Simulation summary

At the PET-OMat-S (machine-learned potential) level, Al<sub>4</sub>NiPt<sub>2</sub>Ru (Pmmm) shows an energy of formation of -0.84 eV/atom.
According to PBE, the (100) surface of YAgTe2 (P-421m) (13.8 Å film) has a calculated band gap of 0.89 eV.
At the HSE06@PBE level, the (110) surface plane of cubic GaP (5.8-Å-thick slab) shows a calculated smallest direct gap of 1.608 eV. Measurements on bulk GaP (F-43m) find a smallest direct gap of 2.8 eV.
At the PBE0@PBE level, the (001) surface of MgO (Fm-3m) (8.4 Å film) shows an ionization energy of 6.89 eV. Measurements on MgO (Fm-3m) find an ionisation energy of 6.7 eV (MIES).